* monoclinic scandium dioxide (ScO2) (C2/m): a fit to the RPA's screening (on r2SCAN's bands) inverse screening length 1.50 Å⁻¹
* monoclinic ZnC4H2O4·2H2O (P21/c): a fit to the RPA's screening (on r2SCAN's bands) inverse screening length 1.37 Å⁻¹
* monoclinic lanthanum pyrosilicate (La2Si2O7) (P21/c): a fit to the RPA's screening (on r2SCAN's bands) inverse screening length 1.38 Å⁻¹
* orthorhombic perovskite lanthanum scandium oxide: a fit to the RPA's screening (on r2SCAN's bands) inverse screening length 1.44 Å⁻¹
* orthorhombic Sc2MgO4 (Pnma): a fit to the RPA's screening (on r2SCAN's bands) inverse screening length 1.41 Å⁻¹
* cubic ZnMg3Te4 (P-43m): a fit to the RPA's screening (on r2SCAN's bands) inverse screening length 1.10 Å⁻¹